Formula & Space group & Functional & Computed band gap Eg [eV] \\
\hline
MgPb4Se5 & C2/m & OFR2 & 0.75 \\